Computed values

1. K2TeI6 (potassium hexaiodotellurate(IV)) (Fm-3m, no. 225): DFT-r2SCAN lowest zone-center optical phonon frequency (negative if imaginary) -29.53 cm⁻¹, ε∞ (isotropic average) 4.960, n∞ (orientational average) 2.227, optical anisotropy Δn (ne − no) 0.000
2. YIn3Sb2Se6 (Cm, no. 8): DFT-r2SCAN E_f -0.7 eV per atom
3. β-HfBaP2O8, (0001) in-plane biaxial strain of +1.5%, no out-of-plane cell relaxation: MACE-MPA-0 (machine-learned potential) elastic strain energy 4.888 meV/atom, average in-plane normal stress (+ tensile, − compressive) 3.238 GPa
4. BiY2O2 (I4/mmm, no. 139), +1.5% uniaxial deformation along [100]: r2SCAN+SOC computed bandgap energy 0.0 eV [experiment: unstrained BiY2O2 (I4/mmm): band gap 0 eV (a metal, no gap)]